Relaxed structures from a DFT study of B on Si's site next to S on C's site in SiC (P63mc); 4H polytype

They can include metastable forms, forms that only their symmetry keeps from distorting, and reference structures, such as a clean host or a free molecule. Many lattices were held, and may come from another functional. Learned potentials proposed many of the starting structures, and made any amorphous part.

A supercell with the defect (1 B, 47 C, 1 S and 47 Si atoms, charge +1), relaxed in r2SCAN:
96
Lattice="9.2337 5.3311 0 -9.2337 5.3311 0 0 5.3311 10.0772" pbc="T T T"
Si -4.625 2.706 0.002
Si -1.53 2.701 0.002
Si 1.502 2.654 0.004
Si -6.182 5.308 0.004
Si 0.006 5.348 0.006
Si 3.071 5.335 0.01
Si -3.045 5.369 0.01
Si 1.527 7.985 0.007
Si -0.015 10.616 0.012
Si 6.159 5.558 0.081
B -1.275 7.847 0.113
Si -4.812 7.882 0.082
C -1.503 7.977 1.789
C -1.535 2.668 1.891
C 1.539 2.66 1.892
C -6.159 5.327 1.893
C -3.074 5.33 1.891
C 0.011 5.325 1.893
C 3.08 5.327 1.893
C 6.159 5.341 1.911
C -4.627 7.989 1.913
C 1.547 7.99 1.895
C 4.62 7.999 1.891
C 0.004 10.658 1.892
Si 0.003 1.769 2.518
Si -4.616 4.447 2.517
Si -1.528 4.447 2.517
Si 1.539 4.437 2.527
Si 4.611 4.448 2.53
Si -6.172 7.093 2.549
Si -3.041 7.109 2.486
Si 0.006 7.102 2.517
Si 3.078 7.107 2.52
Si 6.161 7.128 2.539
Si -1.517 9.744 2.494
Si 1.54 9.764 2.527
C -1.534 4.442 4.408
C 1.542 4.437 4.421
C -6.156 7.105 4.43
C -3.067 7.122 4.388
C 0 7.102 4.416
C 3.074 7.102 4.41
C 6.16 7.11 4.418
C -4.611 9.776 4.418
C -1.536 9.765 4.399
C 1.541 9.77 4.42
C 4.618 9.775 4.41
C 0.01 12.431 4.407
Si 0.003 5.326 5.045
Si 3.077 5.329 5.04
Si -3.073 5.35 4.996
Si -7.697 7.996 5.049
Si -4.61 8 5.033
Si -1.534 7.998 5.034
Si 1.536 7.993 5.037
Si 4.605 7.992 5.008
Si 7.714 7.991 5.007
Si -3.067 10.661 5.04
Si -0.001 10.659 5.037
Si 3.077 10.659 5.042
C -0.004 5.319 6.944
C -4.613 8.002 6.925
C -1.54 8.001 6.924
C 1.535 7.993 6.929
C 4.603 7.99 6.906
C -6.158 10.662 6.927
C -3.067 10.672 6.94
C -0.004 10.668 6.931
C 3.079 10.661 6.934
C 6.156 10.683 6.898
C -1.525 13.322 6.89
C 1.531 13.326 6.937
Si 6.161 8.887 7.308
Si -1.532 6.231 7.549
Si 3.066 8.886 7.548
Si -4.62 11.542 7.55
Si 4.611 11.562 7.545
Si 1.533 6.215 7.56
Si -6.162 8.885 7.554
Si -3.075 8.895 7.558
Si -0.003 8.893 7.553
Si -1.528 11.572 7.59
Si 1.537 11.551 7.562
Si -0.012 14.2 7.593
C -0.005 8.904 9.449
C 4.607 11.575 9.449
C -1.528 6.248 9.452
C 1.517 6.202 9.456
S 6.267 8.822 9.492
C -6.174 8.883 9.45
C -3.072 8.915 9.454
C 3.053 8.884 9.45
C -4.635 11.529 9.453
C 1.549 11.546 9.456
C -1.504 11.654 9.506
C -0.071 14.138 9.508

A supercell with the defect (1 B, 47 C, 1 S and 47 Si atoms, charge +1), relaxed in HSE06:
96
Lattice="9.2337 5.3311 0 -9.2337 5.3311 0 0 5.3311 10.0772" pbc="T T T"
Si -4.625 2.706 0.002
Si -1.53 2.702 0.001
Si 1.502 2.654 0.003
Si -6.182 5.308 0.004
Si 0.005 5.349 0.005
Si 3.071 5.335 0.009
Si -3.044 5.37 0.01
Si 1.526 7.986 0.007
Si -0.015 10.615 0.011
Si 6.159 5.559 0.081
B -1.279 7.849 0.111
Si -4.812 7.882 0.083
C -1.503 7.977 1.786
C -1.535 2.668 1.891
C 1.539 2.66 1.892
C -6.159 5.327 1.894
C -3.074 5.33 1.892
C 0.011 5.325 1.894
C 3.08 5.327 1.893
C 6.159 5.341 1.912
C -4.627 7.989 1.915
C 1.546 7.991 1.895
C 4.62 7.999 1.891
C 0.004 10.658 1.892
Si 0.003 1.769 2.518
Si -4.615 4.447 2.518
Si -1.528 4.447 2.517
Si 1.539 4.437 2.527
Si 4.611 4.448 2.531
Si -6.172 7.093 2.549
Si -3.04 7.109 2.485
Si 0.005 7.102 2.516
Si 3.078 7.107 2.52
Si 6.161 7.128 2.54
Si -1.517 9.743 2.493
Si 1.54 9.764 2.526
C -1.534 4.442 4.409
C 1.542 4.437 4.421
C -6.156 7.105 4.431
C -3.067 7.122 4.387
C 0 7.102 4.416
C 3.074 7.101 4.41
C 6.16 7.109 4.419
C -4.611 9.776 4.419
C -1.536 9.764 4.399
C 1.541 9.77 4.421
C 4.618 9.775 4.411
C 0.01 12.431 4.406
Si 0.003 5.326 5.045
Si 3.077 5.329 5.039
Si -3.073 5.35 4.995
Si -7.697 7.996 5.049
Si -4.61 8 5.032
Si -1.533 7.998 5.034
Si 1.535 7.993 5.037
Si 4.605 7.992 5.008
Si 7.715 7.991 5.006
Si -3.067 10.661 5.04
Si -0.001 10.659 5.037
Si 3.077 10.659 5.042
C -0.004 5.319 6.945
C -4.613 8.002 6.925
C -1.54 8.001 6.924
C 1.535 7.993 6.929
C 4.603 7.99 6.907
C -6.158 10.662 6.928
C -3.067 10.673 6.941
C -0.004 10.669 6.931
C 3.079 10.661 6.934
C 6.156 10.683 6.899
C -1.524 13.322 6.889
C 1.531 13.326 6.938
Si 6.162 8.886 7.307
Si -1.532 6.231 7.549
Si 3.066 8.886 7.548
Si -4.62 11.542 7.55
Si 4.612 11.562 7.545
Si 1.533 6.215 7.56
Si -6.162 8.885 7.554
Si -3.075 8.895 7.558
Si -0.003 8.893 7.553
Si -1.528 11.572 7.591
Si 1.537 11.551 7.562
Si -0.012 14.2 7.594
C -0.005 8.906 9.449
C 4.607 11.574 9.449
C -1.527 6.249 9.452
C 1.517 6.202 9.456
S 6.273 8.819 9.495
C -6.174 8.882 9.45
C -3.072 8.916 9.454
C 3.054 8.884 9.45
C -4.635 11.529 9.453
C 1.549 11.546 9.456
C -1.505 11.658 9.507
C -0.074 14.137 9.509

A supercell with the defect (1 B, 47 C, 1 S and 47 Si atoms, charge +1), relaxed in PBEsol:
96
Lattice="9.2337 5.3311 0 -9.2337 5.3311 0 0 5.3311 10.0772" pbc="T T T"
Si -4.625 2.705 0.002
Si -1.53 2.701 0.001
Si 1.502 2.654 0.003
Si -6.182 5.308 0.004
Si 3.071 5.335 0.009
Si -3.043 5.37 0.009
Si 0.003 5.351 0.005
Si 1.524 7.986 0.006
Si -0.015 10.613 0.01
Si 6.16 5.558 0.082
Si -4.812 7.881 0.083
B -1.284 7.851 0.109
C -1.505 7.978 1.779
C -1.535 2.667 1.891
C 1.54 2.66 1.892
C -6.159 5.327 1.894
C -3.075 5.329 1.892
C 0.01 5.326 1.893
C 3.08 5.327 1.893
C 6.16 5.34 1.915
C -4.626 7.989 1.917
C 1.546 7.991 1.895
C 4.62 7.998 1.891
C 0.004 10.658 1.892
Si 0.003 1.769 2.517
Si -4.615 4.447 2.518
Si -1.528 4.446 2.517
Si 1.539 4.437 2.527
Si 4.611 4.448 2.532
Si -6.172 7.093 2.549
Si -3.039 7.11 2.485
Si 0.003 7.103 2.515
Si 3.078 7.107 2.52
Si 6.162 7.127 2.54
Si -1.518 9.741 2.493
Si 1.54 9.764 2.527
C -1.533 4.442 4.409
C 1.542 4.437 4.421
C -6.155 7.106 4.432
C -3.067 7.123 4.387
C 0 7.102 4.415
C 3.074 7.102 4.41
C 6.16 7.109 4.42
C -4.611 9.777 4.419
C -1.536 9.764 4.398
C 1.541 9.77 4.42
C 4.618 9.775 4.411
C 0.011 12.431 4.406
Si 0.003 5.326 5.045
Si 3.077 5.329 5.04
Si -3.073 5.35 4.996
Si -7.697 7.996 5.05
Si -4.609 8 5.033
Si -1.533 7.998 5.034
Si 1.535 7.993 5.037
Si 4.606 7.992 5.009
Si 7.715 7.991 5.006
Si -3.066 10.661 5.041
Si -0.001 10.659 5.037
Si 3.077 10.659 5.043
C -0.003 5.318 6.944
C -4.613 8.002 6.925
C -1.54 8.001 6.924
C 1.535 7.993 6.928
C 4.601 7.989 6.908
C -6.158 10.662 6.928
C -3.066 10.673 6.941
C -0.005 10.669 6.931
C 3.079 10.661 6.934
C 6.156 10.686 6.9
C -1.522 13.321 6.889
C 1.531 13.327 6.938
Si 6.163 8.887 7.306
Si -1.532 6.231 7.549
Si 3.066 8.886 7.548
Si -4.62 11.542 7.55
Si 4.611 11.562 7.545
Si 1.533 6.215 7.56
Si -6.162 8.885 7.553
Si -3.075 8.895 7.558
Si -0.003 8.894 7.553
Si -1.528 11.572 7.593
Si 1.537 11.552 7.562
Si -0.012 14.201 7.596
C -6.176 8.881 9.45
C -0.005 8.907 9.449
C 3.053 8.885 9.449
C 4.605 11.574 9.448
C -1.525 6.249 9.451
C 1.517 6.202 9.455
S 6.284 8.813 9.498
C -3.072 8.916 9.454
C -4.633 11.526 9.452
C 1.548 11.547 9.455
C -1.507 11.664 9.509
C -0.081 14.135 9.51

A supercell with the defect (1 B, 47 C, 1 S and 47 Si atoms, charge +1), relaxed in RPBE:
96
Lattice="9.2337 5.3311 0 -9.2337 5.3311 0 0 5.3311 10.0772" pbc="T T T"
Si -4.625 2.705 0.002
Si -1.531 2.701 0.001
Si 1.502 2.654 0.003
Si -6.181 5.308 0.004
Si 0.003 5.35 0.005
Si 3.071 5.335 0.009
Si -3.043 5.37 0.009
Si 1.524 7.986 0.006
Si -0.014 10.614 0.01
Si 6.159 5.559 0.082
Si -4.813 7.881 0.083
B -1.282 7.851 0.11
C -1.505 7.978 1.782
C -1.535 2.667 1.891
C 1.54 2.661 1.892
C -6.159 5.327 1.894
C -3.075 5.329 1.892
C 0.011 5.326 1.893
C 3.08 5.327 1.893
C 6.16 5.339 1.915
C -4.625 7.989 1.917
C 1.546 7.991 1.895
C 4.62 7.998 1.891
C 0.004 10.658 1.892
Si 0.003 1.769 2.518
Si -4.615 4.447 2.518
Si -1.528 4.446 2.517
Si 1.539 4.437 2.527
Si 4.611 4.448 2.532
Si -6.172 7.093 2.549
Si -3.039 7.11 2.486
Si 0.004 7.103 2.516
Si 3.078 7.107 2.52
Si 6.162 7.127 2.54
Si -1.517 9.741 2.494
Si 1.54 9.764 2.527
C -1.533 4.442 4.409
C 1.542 4.437 4.421
C -6.155 7.106 4.431
C -3.067 7.123 4.387
C 0 7.102 4.415
C 3.074 7.102 4.41
C 6.16 7.109 4.42
C -4.611 9.777 4.419
C -1.536 9.764 4.398
C 1.541 9.77 4.42
C 4.618 9.775 4.411
C 0.011 12.431 4.406
Si 0.003 5.326 5.045
Si 3.077 5.329 5.04
Si -3.073 5.35 4.996
Si -7.697 7.996 5.05
Si -4.61 8 5.033
Si -1.533 7.998 5.034
Si 1.535 7.993 5.037
Si 4.606 7.992 5.009
Si 7.715 7.991 5.006
Si -3.066 10.661 5.041
Si -0.001 10.659 5.037
Si 3.077 10.659 5.042
C -0.003 5.318 6.944
C -4.613 8.002 6.925
C -1.54 8.001 6.924
C 1.535 7.993 6.928
C 4.601 7.989 6.908
C -6.158 10.662 6.928
C -3.066 10.673 6.941
C -0.004 10.669 6.931
C 3.079 10.661 6.934
C 6.156 10.686 6.9
C -1.522 13.321 6.89
C 1.531 13.327 6.938
Si 6.162 8.887 7.306
Si -1.531 6.231 7.549
Si 3.066 8.886 7.548
Si -4.62 11.542 7.55
Si 4.611 11.562 7.545
Si 1.533 6.215 7.56
Si -6.162 8.885 7.554
Si -3.075 8.895 7.558
Si -0.003 8.893 7.553
Si -1.528 11.572 7.593
Si 1.537 11.552 7.562
Si -0.011 14.201 7.596
C -6.175 8.882 9.45
C -0.005 8.906 9.449
C 3.053 8.886 9.448
C 4.605 11.574 9.447
C -1.524 6.248 9.451
C 1.517 6.202 9.455
S 6.279 8.816 9.496
C -3.072 8.916 9.454
C -4.633 11.526 9.452
C 1.548 11.547 9.455
C -1.507 11.662 9.508
C -0.079 14.136 9.509
